TlRbK2Cl4 [P2/m] | DFT-PBEsol | volume: 32 Å³/atom